We ran DD-r2SCAN on Au at an interstitial site in monoclinic hafnia (total magnetic moment 0 μB for q = +1 and 1 μB for q = 0) (remark: one charge is never the lowest (negative U); the host also self-traps holes; such values missed their lab check) and found that its emission width at 0 K (hole capture at charge 0) is 0.52 eV.